Computed values

Ta₂PtSe₇(20-1) surface (C2/m, #12), terminated by Se (out of TaSe) over a half-occupied layer of Se, Ta, Se, a half-occupied layer of Se, Pt, Se, Se, Ta (out of TaSe) and Se
functional: r²SCAN+rVV10
mean in-plane tensile surface stress: 0.4 N/m

L1₁-ordered PtCu(01-12) surface, terminated by PtCu over PtCu
functional: DFT-r2SCAN
mean in-plane tensile surface stress: 3.0 N/m

Pt₂Al₃(10-10) surface (P-3m1, #164), terminated by a half-occupied layer of Al over PtAl
functional: DFT-r2SCAN
mean in-plane tensile surface stress: 0.7 N/m

Ba₂GeSe₂S₂(10-1) surface (P2₁/m, #11), terminated by Ba over S
functional: r²SCAN+rVV10
mean in-plane tensile surface stress: 0.1 N/m

V₂Al₅Ge₅(001) surface (Cmcm, #63), terminated by Al over Ge
functional: DFT-r2SCAN
mean in-plane tensile surface stress: 2.1 N/m

Sr₅Ge₂P₆(110) surface (Pbam, #55), terminated by Sr over P, Sr and GeP
functional: r²SCAN+rVV10
mean in-plane tensile surface stress: -0.7 N/m

NbRuP(100) surface (Pnma, #62), terminated by Nb over Ru
functional: DFT-r2SCAN
mean in-plane tensile surface stress: -0.4 N/m

SrAg₂Sn₂(103) surface (I4/mmm, #139), terminated by Ag over Sn
functional: DFT-r2SCAN
mean in-plane tensile surface stress: -0.3 N/m

full-Heusler Cu₂MnSn(110) surface, terminated by Cu₂MnSn over Cu₂MnSn
functional: DFT-r2SCAN
mean in-plane tensile surface stress: 2.9 N/m

Pt₆Si₅(100) surface (P2₁/m, #11), terminated by Pt over Si and Pt
functional: DFT-r2SCAN
mean in-plane tensile surface stress: 0.8 N/m

CHKN₂(001) surface (P2₁2₁2₁, #19), terminated by H over CNH
functional: r²SCAN+rVV10
mean in-plane tensile surface stress: 0.3 N/m

Ag₂HgSiS₄(110) surface (I-42m, #121), terminated by a half-occupied layer of Ag over S
functional: DFT-r2SCAN
mean in-plane tensile surface stress: 0.4 N/m

L12 Ni₃Si(110) surface, terminated by a half-occupied layer of NiSi over 2 Ni
functional: DFT-r2SCAN
mean in-plane tensile surface stress: 2.5 N/m

Er₂Mg₂Ru(101) surface (I4/mmm, #139), terminated by a half-occupied layer of Ru over Mg
functional: DFT-r2SCAN
mean in-plane tensile surface stress: 0.4 N/m

CaZnSn(10-10) surface (P6₃/mmc, #194), terminated by Zn (out of ZnSn) over Sn (out of ZnSn) and 2 Ca
functional: DFT-r2SCAN
mean in-plane tensile surface stress: 0.0 N/m

MnZr2Se4 (C2/m), (201) surface, ending in Mn0.5Se0.5 (out of MnSe2) over half a plane of Zr, half a plane of Se, half a plane of Se, half a plane of Zr, Mn0.5Se1.5 (out of MnSe2) and Zr
functional: DFT-r2SCAN
mean in-plane tensile surface stress: 0.4 N/m

GdAl2Si2 (P-3m1), (10-10) surface, ending in half a plane of Gd over AlSi
functional: DFT-r2SCAN
mean in-plane tensile surface stress: 0.8 N/m

CrRh₂Se₄(001) surface (C2/m, #12), terminated by a half-occupied layer of Se over a half-occupied layer of Cr, a half-occupied layer of Se and Rh
functional: DFT-r2SCAN
mean in-plane tensile surface stress: 0.7 N/m

Cs3SmP2S8 (P21/c), (100) surface, ending in Cs over S
functional: r²SCAN+rVV10
remark: 4f levels left out
mean in-plane tensile surface stress: 0.0 N/m

Fe₂Co₃Ni₂(112) surface (C2/m, #12), terminated by Fe₂Co₃Ni₂ over Fe₂Co₃Ni₂
functional: DFT-r2SCAN
mean in-plane tensile surface stress: 2.1 N/m

BiRhGeO6 (P-31c), (0001) surface, ending in half a plane of Bi over 3 O
functional: DFT-r2SCAN
mean in-plane tensile surface stress: -0.5 N/m

Y₂Cu₂In(100) surface (P4/mbm, #127), terminated by Y over Cu
functional: DFT-r2SCAN
mean in-plane tensile surface stress: 0.9 N/m

perovskite-type PrRh₃B(110) surface, terminated by a half-occupied layer of Rh over PrRhB
functional: DFT-r2SCAN
mean in-plane tensile surface stress: 1.8 N/m

TmRh₃B(111) surface (Pm-3m, #221), terminated by a half-occupied layer of B over TmRh₃
functional: DFT-r2SCAN
mean in-plane tensile surface stress: 1.9 N/m